compound & space group & system & functional & remark & surface energy σ [J/m2] \\
\hline
HfTiMoCu & P4mm & (110) surface, 9.1 Å film & r2SCAN & - & 2.10 \\
PtRh$_4$Ta$_5$(101) surface & P4/mmm & film thickness 8.4 Å & PBEsol & - & 2.92 \\
inverse perovskite Ba$_3$GeO(001) surface & Pnma & film thickness 3.7 Å & MACE-MPA-0 (machine-learned potential) & - & 0.41 \\
KRbS(010) surface & Pnma & film thickness 9.9 Å & PET-MAD-S 1.6 (machine-learned potential) & - & 0.33 \\
Ni$_6$SiS$_2$(100) surface & I4mm & film thickness 6.9 Å & HISS & doubtful: it includes the strain energy of another functional's geometry & 1.12 \\
CsAsH$_2$(010) surface & Cm & film thickness 11.9 Å & SCAN+rVV10 & doubtful: it includes the strain energy of another functional's geometry & 0.20 \\
Mg$_2$SeTe(11$\bar{2}$0) surface & R$\bar{3}$m & film thickness 10.0 Å & HSE06 & - & 0.62 \\
AlFeCrW(110) surface & F$\bar{4}$3m & film thickness 6.2 Å & PET-OMat-S (machine-learned potential) & - & 2.34 \\
Pd$_3$NbMg$_2$(110) surface & P4/mmm & film thickness 4.1 Å & r2SCAN+D3(BJ)-ATM & - & 1.80 \\
KHS(110) surface & Pmc2$_1$ & film thickness 4.1 Å & LDA & doubtful: it includes the strain energy of another functional's geometry & 0.10 \\
CuNiMg$_2$(110) surface & Fm$\bar{3}$m & film thickness 4.3 Å & LDA & - & 1.39 \\
InTeS$_2$(11$\bar{2}$0) surface & R$\bar{3}$m & film thickness 5.7 Å & HSEsol & doubtful: it includes the strain energy of another functional's geometry & 0.39 \\
Pt$_7$Rh$_2$(10$\bar{1}$0) surface & P$\bar{3}$1m & film thickness 16.5 Å & HSE06 & doubtful: it includes the strain energy of another functional's geometry & 2.06 \\
AlZnCuCa(11$\bar{2}$0) surface & R3m & film thickness 8.5 Å & PBEsol & - & 1.16 \\
ZnHg$_2$S$_3$(010) surface & Cmc2$_1$ & film thickness 7.0 Å & optB88-vdW & doubtful: it includes the strain energy of another functional's geometry & 0.39 \\
AlAuHf(10$\bar{1}$0) surface & P$\bar{6}$2m & film thickness 11.7 Å & PBEsol & - & 2.12 \\